formula & symmetry & functional & result \\
\hline
Sc3YP3 & P213, #198 & r²SCAN & shear elastic modulus 41.2 GPa; modulus of elasticity in tension 108 GPa; ν 0.31; mass density 3.97 g cm⁻³; bulk modulus −V(∂P/∂V) 97.6 GPa; universal elastic anisotropy (AU) 0.43 \\
MgBa2F6 & I4/mmm, #139 & r2SCAN shifted to the HSE06 gap & direct absorption edge (α = 1 μm⁻¹) 9.37 eV; calculated blueshift of the absorption onset from the bandgap 0.37 eV; direct absorption edge (α = 10 μm⁻¹) 10.28 eV; direct absorption coefficient at 589 nm 0.00 per μm; ideal solar cell efficiency for a 0.5 μm thick absorber with direct absorption only 0.0 % \\
ZrPdBi2O6 & C2, #5 & r2SCAN shifted to the HSE06 gap & b-axis refractive index at 589 nm 2.56; 589 nm refractive index for polarization 11° off the c-axis 2.62; refractive index at 589 nm for light polarized at 31° to a 2.65 \\
AgNaRbP & P21/m, #11 & r2SCAN+rVV10 & hull distance 31 meV atom⁻¹; cohesive energy of the solid 2.55 eV atom⁻¹; mass density 3.77 g cm⁻³ \\